a-In–Ga–Zn–O with cation ratio In:Ga:Zn = 2:1:3, O atom (bonded to 2 In and 2 Zn at 1.96 to 2.31 Å), quenched structure 7, no defects
functional: r2SCAN with semicore states
remark: such values missed their lab check; a learned potential made the glass
quadrupole coupling C_Q of ¹⁷O: 1.44 MHz

H_i in the interfacial region of GeO2 on Ge(111), 2.2 Å from interface 1 in a-GeO2, bonded to 1 O for q = +1 and to 1 O for q = -1
functional: r²SCAN
remark: one site in one model; the H stays a proton, with its electrons on the stack's own atoms; the same calculation in HSE06 missed its lab check
effective correlation energy U (charge 0): -0.22 eV

(11-20) surface of α-AlF3, ligand transfer F* + AlCl(CH3)2 → Cl* + AlF(CH3)2, which hands Cl to a top Al atom (originally bonded to 5 F), 1.39 nm² slab cell
functional: RPBE//r2SCAN+rVV10
remark: not checked against measurements
adsorption energy before reaction (negative if bound): -0.93 eV
reaction energy (from the separated reactants to the separated products): 0.16 eV
reaction energy (from the separated reactants to the adsorbed products, before desorption): -0.81 eV
desorption energy of the gaseous product: 0.98 eV

pristine Ni(111), surface Ni atom (bonded to 9 Ni, and to Mo of the adsorbate; 0.2 Å below the adsorbate-free surface's top heavy atom) beside the adsorbed product of the step MoCl5 → MoCl4* + Cl*, surface coverage 1.20 nm⁻²
functional: r2SCAN ΔSCF on r2SCAN+rVV10 geometries
remark: its lab check passed, but had no case like this; the product may have lower forms; about the mean of a spin-split line
core-level Ni 2p3/2 binding-energy shift (relative to the substrate's own line): 0.29 eV
initial-state part of the Ni 2p3/2 shift (relative to the substrate's own line): -0.05 eV
final-state (screening) part of the Ni 2p3/2 shift (relative to the substrate's own line): 0.34 eV

threefold-coordinated Ga atom with one dangling bond and three N neighbours, near the interface between SiO2 and the polar faces of GaN, 0.7 Å into the GaN from interface 1, the Ga face, (0001), of GaN against SiO2, total charge 0, reaction: among the atoms of Ga-F + H2O, a step that breaks Ga-F, Ga-O and Ga-O and forms Ga-O, Ga-O and Ga-F
functional: HISS
remark: one path at one site in one model; not checked against measurements
reaction energy (final less initial state): -1.50 eV

Al(N(CH3)2)3* + RuF5* → Al(N(CH3)2)3F* + RuF4* on the Al/Ru-terminated RuAl(110) surface
functional: optB88-vdW//rev-vdW-DF2
remark: this method puts whole depositions too far uphill
reaction energy (each species adsorbed separately): -1.49 eV

the reaction Ir(CH2CHCHCH2)(Cp)* → Ir(CH2CHCHCH2)* + (Cp)* on Ir(111) precovered with 5.6 NH per nm², 1.61 nm² cell
functional: rev-vdW-DF2
remark: the layer has a lower arrangement that the search missed; counts from the reactant's rearranged layer; the top may be too high, as its layer is in a higher form than the reactant's; the search may have missed a lower arrangement of the layer; DFT didn't follow the whole path
Ir-C distance in the transition state (breaking bond): 2.24 Å
magnitude of the transition state's imaginary frequency (rigid slab): 34 cm-1
net Bader charge on the adsorbate in the transition state: -0.04 e
zero-point correction to the forward barrier: -0.04 eV

4H-carborundum, C–F complex (C_Si–F_C), 4H polytype, charge +2, Cs symmetry, local vibrational mode: the 2nd highest of 3, mostly of atoms other than the defect's C and F, in a phonon gap
functional: HSE06 at r2SCAN's lattice
remark: its lab check passed, but had no case like this
harmonic wavenumber: 697 cm-1

product complex (PC) for the ligand exchange Mo(CH3)3Cl2(g) + Al(CH3)3(g) → Mo(CH3)4Cl(g) + Al(CH3)2Cl(g), multiplicity = 2
functional: r2SCAN-D4//ωB97X-D3(BJ)
remark: not checked against measurements
enthalpy at 298 K relative to the separated reactants: -85.8 kJ/mol

CuAu-type InGaAs2, Hg substitutional on Ga (Hg_Ga), In and Ga in alternate (001) planes (the real alloy is mostly random), charge -1, atom: In with 4 As at 2.59 to 2.64 Å, 4.2 Å from the defect
functional: PBEsol ΔSCF on r2SCAN geometries
remark: such values missed their lab check, which had only other elements; one k-point can split like atoms by about 0.3 eV
core-level In 3d binding-energy shift (relative to the perfect crystal): -0.25 eV

wurtzite Al0.86B0.14N(0001) thin-film capacitor with its top and bottom Al(111) electrodes shorted together, film 8 cation planes thick, ordered alloy, zigzag chains of the rarer cation, fcc Al coherently strained to the film, abrupt single-domain model, interface toward which P points
functional: r2SCAN+rVV10
remark: not checked against measurements; the electrode is strained by up to 5.2%; an electrode reconstructed
areal density of contacts from the film's Al to the electrode's Al: 9.0 per nm²
shortest length of contacts from the film's Al to the electrode's Al: 2.69 Å
mean length of contacts from the film's Al to the electrode's Al: 2.73 Å

clean p(2×2)-reconstructed Si0.5Ge0.5(100) surface with asymmetric dimers, surface Si atom (bonded to Si and 2 Ge, and to N of the adsorbate; 0.6 Å below the adsorbate-free surface's top heavy atom) beside intact adsorbed aniline, surface coverage 0.82 nm⁻²
functional: HSE06 ΔSCF on r2SCAN+rVV10 geometries
remark: one random arrangement of the alloy
core-level Si 2p3/2 binding energy (from the vacuum level of the adsorbate-free surface, calibrated to one measured line): 104.89 eV
core-level Si 2p3/2 binding-energy shift (relative to the substrate's own line): 0.67 eV

clean Si(100) p(2×2) with buckled dimers, reaction GaEt3 → GaEt2* + Et* (dissociative adsorption), A_cell = 1.18 nm²
functional: HSE06-D3(BJ)//r2SCAN+rVV10
remark: not checked against measurements
adsorption energy before reaction (negative if bound): -1.40 eV
reaction energy (from the separated reactants to the product): -3.29 eV
reaction energy (from the separated reactants to the product, at the best site found): -3.37 eV

Re-doped InGaZnO4 (R3m, 11.1% of Zn sites substituted, 1.4×10²¹ cm⁻³), crystal whose Ga and Zn sit in distinct layers, charge-neutral dopants in a periodic supercell, lattice of the undoped host from r2SCAN, local symmetry 1, spin-orbit omitted
functional: TASK on r2SCAN geometries
remark: the same calculation in HSE06 missed its lab check; another form is close in energy, and other methods may prefer it
rise of the absorption edge (undoped host with as many electrons in rigid bands): 1.265 eV
optical effective mass (undoped host with as many electrons in rigid bands): 0.476 m_e
unscreened plasma energy (undoped host with as many electrons in rigid bands): 1.99 eV

non-crystalline Ga-Zn oxide of metal composition Ga:Zn = 5:1, O atom (bonded to 3 Ga; 3.42 Å from the defect) at an O vacancy holding one H (charge -1; as H on metal; the missing O was bonded to 3 Ga and 1 Zn; nearest metals Ga at 1.6 Å, Ga at 1.7 Å, Ga at 2.3 Å, Zn at 2.6 Å and Ga at 3.4 Å)
functional: HSE06 on r2SCAN geometries
remark: such values missed their lab check; a learned potential made the glass; metals trap two of the electrons
quadrupole coupling C_Q of ¹⁷O: 5.23 MHz

pristine Ru(0001), ordered monolayer of the amine C10H6F17N (R-NH2 → RNH2*, R = 1H,1H,2H,2H-perfluorodecyl), 2.27 molecules/nm², 1 per cell
functional: r2SCAN+rVV10 on rev-vdW-DF2 geometries
remark: not checked against measurements
reaction energy per molecule (from the uncoated surface and the gas, negative if favourable): -2.23 eV
work function of the uncoated surface: 5.16 eV

freestanding (010)-oriented Hf0.5Zr0.5O2 thin film 6 cation layers thick, cut from the ferroelectric orthorhombic Pca2_1 phase, polar axis c, Hf and Zr in alternate planes, 2×1 cell, bare, doped with 1 Si for Hf per 53 Å² cell, dopants in the second cation layer
functional: one-shot HSE06 on r2SCAN+rVV10 orbitals and geometries
remark: not checked against measurements; the k-mesh can miss a band edge
ionisation energy (face near the dopants): 9.00 eV
ionisation energy (far face): 8.87 eV
electron affinity (face near the dopants): 3.93 eV
electron affinity (far face): 3.80 eV
computed band gap (counting any surface states): 5.07 eV

zinc-blende GaSb (space group F-43m), interstitial F, in the lowest form on its migration path
functional: HSE06
remark: not checked against measurements
relaxation volume (charge -1, Fermi level at the valence band top): 3.9 Å³
relaxation volume (charge -1, Fermi level at the conduction band bottom): -20.5 Å³

first intermediate in the aqueous cleavage of the Si-Si bond of SiH(OH)2-SiH3 (a cluster model of silicon) by F⁻ with NH4⁺, 3 further explicit waters, etchant at 1 mol/L, its parts already together, associative path; at this point: adduct
functional: ωB97M-V/SMD//B3LYP-D4
Si-Si Wiberg bond order (bond to the leaving group): 0.90
intrinsic atomic orbital charge on the central Si: 1.26 e
intrinsic atomic orbital charge on the leaving Si: 0.28 e
Si-F Wiberg bond order (new bond): 0.37

alpha-gallium(III) nitride, P–vacancy complex (P_N–Va_N), charge +3, Cs symmetry, local vibrational mode: the highest of 3, in a phonon gap
functional: r²SCAN
share of the mode's kinetic energy (on the defect's P): 0.46
share of the mode's kinetic energy (on a nearby N): 0.13
share of the mode's kinetic energy (on a Ga 2.20 Å from the defect's P): 0.06
share of the mode's kinetic energy (on a Ga 2.18 Å from the defect's P): 0.06
angle of the motion from the c axis (for the defect's P): 43 degrees

InAl3P4 (space group P-43m, #215), Hf substitutional on Al (Hf_Al), chemically ordered alloy
functional: HSE06
remark: spin-orbit coupling matters here, and is left out; less sure for a partly filled d or f shell; the host's gap may be too narrow; this method missed its lab check
transition level above valence band (+1/0): 1.94 eV
transition level below conduction band (+1/0): 0.46 eV

reactant complex of the gas-phase protolysis CuI + (CH3)3CNH2 → Cu((CH3)3CNH) + HI, singlet state
functional: ωB97M-V//ωB97X-D3(BJ)
remark: not checked against measurements
enthalpy at 298 K relative to the separated reactants: -165.1 kJ/mol

HfZrO4 (space group P-1), Ga on Hf's site, an ordered alloy
functional: HSE06
remark: the host's gap may be too narrow; not checked against measurements
transition level above valence band (+1/-1): 1.15 eV
transition level below conduction band (+1/-1): 4.30 eV

amorphous In-Zn oxide (In:Zn = 1:2), O atom (bonded to 2 In and 2 Zn; 2.75 Å from the defect) at interstitial H (charge -1; as H on metal; nearest metals Zn at 1.6 Å, Zn at 1.9 Å, In at 2.2 Å, Zn at 3.0 Å and In at 3.4 Å)
functional: HSE06 on r2SCAN geometries
remark: such values missed their lab check; a learned potential made the glass; usually not the lowest form at this charge; the sign means little, as η is near 1
quadrupole coupling C_Q of ¹⁷O: 1.51 MHz

antipolar orthorhombic (Pbca) ZrO2 with N on 3.12% of the anion sites and H on 3.12% of the anion sites, variable-cell relaxation to zero stress, Zr32O60N2H2 supercell
functional: HSE06 on r2SCAN+rVV10 geometries
remark: not checked against measurements
highest filled level relative to the polar Pca21 phase's (aligned at the anions): -0.03 eV
lowest empty level relative to the polar Pca21 phase's (aligned at the anions): -0.18 eV

MgO (space group Fm-3m), B on Mg's site next to N on O's site, charge -1, spin 1/2, about Cs symmetry, nucleus: B with 1 N at 1.42 Å, 1 O at 1.50 Å and 1 Mg at 2.38 Å, part of the defect and with the most spin
functional: r2SCAN on HSE06 geometries
remark: this charge is never the stable one; in a test radical the isotropic part was over 25% off the all-electron value
isotropic ¹¹B hyperfine coupling a: 796 MHz
axial ¹¹B hyperfine coupling b (A∥ = a + 2b): 34.1 MHz

Zr (zirconium) (space group P6_3/mmc, #194), Fe interstitial (Fe_i)
functional: RPBE on r2SCAN geometries
remark: not checked against measurements
solution energy (against bulk Fe): 0.99 eV

atomic I on mixed-terminated (Co/Si) CoSi(100) pre-dosed with 6.0 I per nm², slab cell with a surface area of 1.17 nm²
functional: rev-vdW-DF2
remark: this method missed its lab check on clean surfaces
adsorption energy (negative if bound): -1.41 eV
change in adsorption energy from the clean surface (positive if weaker): 1.30 eV

α-aluminium oxide (space group R-3c, #167), Zn substitutional on Al (Zn_Al), overall spin moment 1 μB when the defect charge is 0, 0 μB when it is -1
functional: HISS + one-dimensional multiphonon theory with HSE06 coupling
remark: the carrier changes its orbital on the way; from an extrapolated curve; near or past the s-wave limit, so it only shows fast capture; such values missed their lab check badly, and real capture can be far faster
direct multiphonon capture cross-section at 300 K (hole capture at charge -1): 4.1e-13 cm²

Rh (space group Fm-3m), N-N pair (interstitial N), 108-site supercell, 4.01 Å apart, sharing 1 host neighbour, each N beside 6 Rh
functional: r²SCAN
change in the relaxation volume on pairing: 0.4 Å³
largest displacement of a host atom: 0.14 Å
Bader charge of N: -0.89 e
shortest N-Rh distance: 1.94 Å

the aqueous cleavage of the Sn-O bond of Sn(CH3)2(OH)-OSn(OH)2CH3 (a cluster model of a tin-oxo resist) by F⁻, 3 further explicit waters, etchant at 1 mol/L, a path on which the metal first binds the new group
functional: r2SCAN-D4/SMD//B3LYP-D4
remark: this method missed its lab check; the change with temperature is unreliable; rough, as its top isn't a saddle; the metal has fewer neighbors than in many solids, so may react far more easily than its film; the metal may hold too few waters; ωB97M-V's barriers on metals are below measured ones; forms with a further bridge, which can be much lower, were left out
log10 of the Eyring rate per bond in s⁻¹ (80 °C, 1 mol/L of etchant): 8.9

pyridine adsorbed on α-cristobalite SiO2(101) with 4.9 NH2 per nm², coverage 0.61 per nm², intact
functional: RPBE-D3//r2SCAN+rVV10
remark: not checked against measurements; the surface is metastable, as it has a lower form
adsorption energy (negative if bound): -0.55 eV